Computed values

- K2Te2 in #189: r2SCAN+rVV10 hole mass in the heaviest direction 2.09 mₑ, holes' distance to the next band at their edge 0.00 eV, electrons' least distance to the next band, among the states near their edge 0.02 eV, holes' least distance to the next band, among the states near their edge 0.00 eV, mean mass of the heavier carrier 1.18 mₑ, contrast between the electrons' and the holes' directions 3.0
- Ba3PbS4 in #139: r2SCAN hole mass in the heaviest direction 3.06 mₑ, holes' distance to the next band at their edge 0.69 eV, electrons' least distance to the next band, among the states near their edge 0.00 eV, holes' least distance to the next band, among the states near their edge 0.55 eV
- YScS3 in Cmcm: r2SCAN+rVV10 hole mass in the heaviest direction 1.16 mₑ, holes' distance to the next band at their edge 0.36 eV, electrons' least distance to the next band, among the states near their edge 0.70 eV, holes' least distance to the next band, among the states near their edge 0.29 eV
- Bi2IrRhZr2 in #122: r2SCAN+rVV10 hole mass in the heaviest direction 0.56 mₑ, holes' distance to the next band at their edge 0.00 eV, electrons' least distance to the next band, among the states near their edge 0.14 eV, holes' least distance to the next band, among the states near their edge 0.00 eV